Simulation summary

r2SCAN+rVV10 gives one W atom on free-standing monolayer 1H-WSe2 with two Se vacancies, one in each face and as close as they can be (remark: not checked against measurements; assumes that the spin changes freely; leaving the opening costs more) a cross-layer diffusion barrier starting at the landing site of 1.85 eV. rev-vdW-DF2 on r2SCAN+rVV10 geometries predicts that one Li atom on a free-standing octahedral (1T) PtSe$_{2}$ monolayer missing one Se atom from the upper face and a nearest Se atom from the lower face (remark: not checked against measurements; may not be converged) has a cross-layer diffusion barrier starting at the landing site of 0.94 eV. RPBE on rev-vdW-DF2 geometries predicts that one Fe atom on defect-free freestanding single-layer 1H-NbS$_{2}$ (remark: not checked against measurements; assumes that the spin changes freely) has a cross-layer diffusion barrier starting at the landing site of 2.58 eV. rev-vdW-DF2 on r2SCAN+rVV10 geometries gives an isolated Hf atom on unsupported graphene with a carbon divacancy (remark: not checked against measurements; leaving the opening costs more) a cross-layer diffusion barrier starting at the landing site of 2.13 eV. HSE06+rVV10 on r2SCAN+rVV10 geometries gives one Ir adatom on free-standing graphene with a H-saturated four-atom hole (one C and its three neighbours removed), one H per each of 6 edge atoms (remark: not checked against measurements; a trap on the path costs more to leave; leaving the opening costs more) a cross-layer diffusion barrier starting at the landing site of 1.49 eV. HSE06+rVV10 on r2SCAN+rVV10 geometries predicts that single V atom on freestanding monolayer h-BN with one N vacancy (remark: not checked against measurements; the top is a crossing of two electronic states; a trap on the path costs more to leave; from below, a trap on the path costs more to leave; assumes that the spin changes freely; leaving the opening costs more) has an activation energy for passing through the sheet from above, starting from the landing site of 1.97 eV and a through-layer migration barrier for an atom landing on the lower face, relative to its landing site of 1.97 eV. HSE06+rVV10 on r2SCAN+rVV10 geometries predicts that Ta single atom + 2 V_Se2 (adjacent columns) in free-standing 1H-WSe$_{2}$ monolayer (remark: not checked against measurements; leaving the opening costs more) has a cross-layer diffusion barrier starting at the landing site of 1.30 eV. HSE06+rVV10 on r2SCAN+rVV10 geometries predicts that a single Ag atom on a free-standing 1H-MoS$_{2}$ sheet one layer thick, with one S vacancy on its upper face, stretched 2% biaxially (remark: not checked against measurements) has an activation energy for passing through the sheet from above, starting from the landing site of 4.66 eV and a through-layer migration barrier for an atom landing on the lower face, relative to its landing site of 3.32 eV. rev-vdW-DF2 gives one Hf atom on defect-free freestanding single-layer 1H-NbS$_{2}$ (remark: not checked against measurements) a cross-layer diffusion barrier starting at the landing site of 3.04 eV. r2SCAN+rVV10 predicts that one Fe atom on free-standing monolayer 1H-MoSe2 with O in place of one Se of the upper face (remark: not checked against measurements; assumes that the spin changes freely) has an activation energy for passing through the sheet from above, starting from the landing site of 1.28 eV and a through-layer migration barrier for an atom landing on the lower face, relative to its landing site of 1.05 eV. rev-vdW-DF2 on r2SCAN+rVV10 geometries predicts that 1T-ZrS$_{2}$ monolayer, free-standing, with one top-side S point vacancy and one Cr atom (remark: not checked against measurements) has an activation energy for passing through the sheet from above, starting from the landing site of 2.53 eV and a through-layer migration barrier for an atom landing on the lower face, relative to its landing site of 2.39 eV. rev-vdW-DF2 on r2SCAN+rVV10 geometries gives 1T-PtSe$_{2}$ monolayer, free-standing, with one top-side Se point vacancy and one Fe atom (remark: not checked against measurements; an electronic state is unsure; from below, a trap on the path costs more to leave; assumes that the spin changes freely; leaving the opening costs more) an activation energy for passing through the sheet from above, starting from the landing site of 1.64 eV and a through-layer migration barrier for an atom landing on the lower face, relative to its landing site of 0.51 eV. HSE06+rVV10 on r2SCAN+rVV10 geometries predicts that a single K atom on free-standing graphene with a three-atom vacancy (remark: not checked against measurements) has a cross-layer diffusion barrier starting at the landing site of 4.61 eV. rev-vdW-DF2 on r2SCAN+rVV10 geometries predicts that one Mg atom on suspended single-layer 1H-WSe$_{2}$ with one O substituting for Se on the upper side (remark: not checked against measurements) has an activation energy for passing through the sheet from above, starting from the landing site of 4.67 eV and a through-layer migration barrier for an atom landing on the lower face, relative to its landing site of 4.12 eV. RPBE on r2SCAN+rVV10 geometries predicts that Pb adatom on free-standing single-layer 1H-MoS$_{2}$ with a 21.8° tilt boundary of 5- and 7-fold rings containing S-S bonds (remark: not checked against measurements) has a cross-layer diffusion barrier starting at the landing site of 3.38 eV. HSE06+rVV10 on r2SCAN+rVV10 geometries gives Ti adatom on a free-standing 1H-WSe$_{2}$ monolayer with a nearest-neighbour Se divacancy in the top layer (remark: not checked against measurements; the top is a crossing of two electronic states) an activation energy for passing through the sheet from above, starting from the landing site of 3.68 eV and a through-layer migration barrier for an atom landing on the lower face, relative to its landing site of 0.58 eV.